Within DFT (r2SCAN), trigonal Ca5MgPb3 (P3m1) is found to have a magnetic moment of 0.00 μB/atom.

Within DFT (r2SCAN), ZrFe4Si2 (Pnnm) is found to have a magnetic moment of 1.33 μB/atom.

tetragonal Ag2CuSO4 (I4/mmm) was studied in r2SCAN+D4, where its magnetic moment equals 0.00 μB/atom.

La5S8I15 (Cm) was studied in DFT (r2SCAN), where its magnetic moment equals 0.00 μB/atom.

Li2CO3 (C2221) was studied in PBE0, where its magnetic moment equals 0.00 μB/atom.

tetragonal LiPtAuZn (I4/mmm) was studied in r2SCAN+rVV10, where its magnetic moment equals 0.00 μB/atom.

Within DFT (r2SCAN), tetragonal MnFePd3 (I41/amd) is found to have a magnetic moment of 0.00 μB/atom.

Within DFT-PBE, tetragonal CsPt2Ga (I-42d) is found to have a magnetic moment of 0.00 μB/atom.

Ta5WPt2 (P-4m2) was studied in DFT-PBE, where its magnetic moment equals 0.00 μB/atom.

Within hybrid DFT (HSE06), CaLu2O2F4 (P-3m1) is found to have a magnetic moment of 0.00 μB/atom.

Within DFT (r2SCAN), monoclinic CoMnSi2N4 (C2) is found to have a magnetic moment of 0.00 μB/atom.

Na2Mn3S4 (I-42m) was studied in DFT (r2SCAN) (remark: the magnetic order is undecided), where its magnetic moment equals 0.56 μB/atom.

Sr2AsCl (P21/c) was studied in DFT (r2SCAN), where its magnetic moment equals 0.00 μB/atom.

Mg3Ti4V2N9 (I41/a) was studied in DFT (r2SCAN), where its magnetic moment equals 0.00 μB/atom.

Within r2SCAN+U, monoclinic KV2SiO6 (Cc) is found to have a magnetic moment of 0.30 μB/atom.

tetragonal BaAtI (P4/nmm) was studied in r2SCAN+rVV10, where its magnetic moment equals 0.00 μB/atom.